DFT results

When the band of the symmetric Cu-Cl stretch of Cl bonded to two Cu (one mode per cell) at the reacting site after the step MoO2Cl2 → MoO2Cl* + Cl* on bare Cu(110) (1.1 nm² cell) is calculated with rev-vdW-DF2 (remark: not checked against measurements; the product may have lower forms), the infrared intensity (per cell, field normal to the surface) is 3.6 km/mol.
When a free-standing (001) slab, 2.83 nm thick, of Os2Al3 in I4/mmm (20 atomic layers, both faces Al-terminated and cut 1.26 Å above the next Os layer, 300 K, current along [110]) is calculated with RPBE on rescaled r²SCAN geometries (remark: not checked against measurements), the ballistic conductance per width (Fermi level shifted by -0.2 eV) is 28.1 G₀/nm, the ballistic conductance per width (Fermi level shifted by -0.1 eV) is 22.8 G₀/nm, the ballistic conductance per width (Fermi level shifted by +0.1 eV) is 17.1 G₀/nm and the ballistic conductance per width (Fermi level shifted by +0.2 eV) is 15.1 G₀/nm.
We ran r²SCAN+rVV10 on the reaction O-H* + AlMe3 → O-AlMe2* + CH4 (first ligand exchange) on Ge(100)-(2×1) with one OH and one H per dimer, all OH on the same side of the dimer row (1.28 nm² cell) and found that its H-C distance at the transition state (a bond that the reaction forms) is 1.50 Å, its Al-O distance at the transition state (a bond that the reaction forms) is 1.85 Å, its O-H distance at the transition state (a bond that the reaction breaks) is 1.17 Å, its Al-C distance at the transition state (a bond that the reaction breaks) is 2.12 Å and its lower bound on the transition state's imaginary frequency is 1152 cm-1.
We ran ωB97X-D3(BJ) on the TS of the protolysis RuCl4(g) + (CH3)3CNH2(g) → Ru((CH3)3CNH)Cl3(g) + HCl(g) (singlet path) and found that its Ru-Cl distance (breaking bond) is 2.59 Å, its Ru-Cl Mayer bond order (breaking bond) is 0.46, its H-N distance (breaking bond) is 1.68 Å, its H-N Mayer bond order (breaking bond) is 0.10, its Ru-N distance (forming bond) is 1.93 Å and its Ru-N Mayer bond order (forming bond) is 0.95.